| formula | space group | theory | computed VBM–CBM gap [eV] |
|---|---|---|---|
| Li3NbO4 | P63/mmc | DFT-LDA | 3.24 |